AgIn5 (Cmmm) was studied in PET-OMat-S (machine-learned potential) (remark: doubtful: it relaxed to a cell whose proportions differ from the given one's by over 8%; without LO-TO splitting), where its highest Γ-point phonon frequency equals 107 cm-1.
HfWTi2Si4 (Pmm2) was studied in r2SCAN (remark: without LO-TO splitting), where its highest Γ-point phonon frequency equals 434 cm-1.